First-principles data

crystal, symmetry, case, functional, remark, result
SrMgTiPt2, No. 119, "cadmium substituting for magnesium, 1 out of 5", OFR2, doubtful: it includes the strain energy of another functional's geometry, substitution energy 0.65 eV
Zr4CO, No. 30, "neutral zirconium interstitial, 24-atom cell, chemical potentials of the pure elements", HSE06, doubtful: it includes the strain energy of another functional's geometry, formation energy 5.33 eV
CrPd6Sn, No. 123, -, PBEsol+DMFT, -, largest lasting moment of a d shell in the paramagnet 4.226 μB; largest instantaneous moment of a d shell 4.333 μB
L1₂-ordered Pt3Ag, -, "silicon substituting for silver, 1 out of 8", r²SCAN, -, density of states within about 0.4 eV of the Fermi level 0.792 states/eV per atom